## Mn2PtNi5 [Pbam]
DFT-PBEsol results
lattice parameter a: 5.069 Å
length of lattice vector b: 10.13 Å
c-axis length: 3.566 Å

## V2Pd3 [I4/mmm]
DFT-r2SCAN results
lattice parameter a: 2.692 Å
c-axis length: 19.42 Å
ρ: 9.939 g/cm³
nearest-neighbor distance averaged over all atoms: 2.662 Å
shortest interatomic distance: 2.655 Å